DFT results

Formula & System & Functional & Si-Si separation at the saddle point (bond formed in the reaction) [angstrom] & d$_{TS}$(H–Si) of the bond formed in the reaction [angstrom] & d$_{TS}$(Si–H) of the bond cleaved in the reaction [angstrom] & Si-Si distance at the transition state, for a bond that the reaction breaks [angstrom] & TS imaginary frequency (lower bound) [1/cm] & ZPE contribution to the energy of the transition state measured from the separated reactants [eV] \\
\hline
H-passivated Si(100)-2×1 with each dimer atom bonded to one H & reaction SiH3Me → SiH2Me* + H* (opening one of the surface's Si-Si bonds; SiH3Me = methylsilane), 1.18 nm² cell & r2SCAN+rVV10 & 3.17 & 1.64 & 1.57 & 3.44 & 230 & -0.03 \\